Calculated properties

## the reaction Ru(chd)(CO)3* + O* → Ru(cyclo[CH2CHCHCHCHCH])(CO)3* + OH* on Ru(10-15), chd: 1,3-cyclohexadiene
rev-vdW-DF2 results
remark: this method missed its lab check; the barrier may be far too high, as the path may not begin at the reactant's lowest pose
activation barrier from the separately adsorbed reactants: 1.42 eV

## a-HfO2 with an OH site density of 6.7 sites/nm², reaction MoO2Cl2 → MoO2Cl* + Cl* at a full inhibitor layer of ethanol (bound by EtOH + OH* → C2H5O* + H2O; 5.9 per nm²), 1.19 nm² cell
r2SCAN+rVV10 results
remark: one patch of a glass that a learned potential made
reacting Mo-O distance at the transition state: 1.82 Å
reacting Cl-Hf distance at the transition state: 2.83 Å
reacting Mo-Cl distance at the transition state: 2.98 Å
reacting O-Hf distance at the transition state: 2.71 Å

## F2 on defective single-layer MoS2 (unsupported), with 1 in 16 S sites of the top S layer vacant, coverage 0.72 per nm², reacted: split into 2 × F (on Mo), 1 F-F bond opened
HSE06-D3//r2SCAN+rVV10 results
remark: not checked against measurements
reactive adsorption energy from the gas (negative if exothermic): -4.79 eV

## rearranged configuration of a-SiO2 with surface OH after HF adsorption at 4.1 molecules/nm², removal of one surface atom as SiF4(g), 1.45 nm² cell
rev-vdW-DF2//r2SCAN+rVV10 results
remark: not checked against measurements; a rebuilt layer, which a real surface needn't reach; an upper bound; one patch of a glass that a learned potential made
removal energy (at the easiest site found, with any ligands taken from the surface): 4.13 eV